{"formula": "cubic Sc2O3", "sg": "Ia-3", "case": "interstitial Ru", "xc": "r²SCAN", "r_min(Ru–O), charge state q = +3 [Å]": 2.06, "r_min(Ru–O), charge state q = +2 [Å]": 2.11, "r_min(Ru–O), charge state q = +1 [Å]": 2.13, "r_min(Ru–O), charge state q = 0 [Å]": 2.12}
{"formula": "rhombohedral LaAlO3", "sg": "No. 167", "case": "interstitial Ru", "xc": "DD-RSH-CAM", "r_min(Ru–O), charge state q = 0 [Å]": 2.08}